DFT results

Q: What does HSE06 on r2SCAN geometries give for a hydroxyl's O at interstitial H (charge +1) in InGaZnO4 in a low-density amorphous state at 5.24 g/cm³ (remark: such values missed their lab check; a learned potential made the glass; some sites aren't minima in HSE06; some sites include a lasting rearrangement of the glass)?
A: The mean magnitude of the ¹⁷O quadrupolar coupling constant C_Q over the 6 sites coordinated by 2 In and 1 Zn is 5.74 MHz, the mean magnitude of the ¹⁷O quadrupolar coupling constant C_Q over the 3 sites coordinated by 1 In and 1 Ga is 6.66 MHz, the size of the quadrupole coupling C_Q of ¹⁷O (mean over the 3 sites where it's bonded to 1 In, 1 Ga and 1 Zn) is 5.81 MHz and the mean magnitude of the ¹⁷O quadrupolar coupling constant C_Q over the 3 sites coordinated by 1 In and 2 Zn is 6.25 MHz.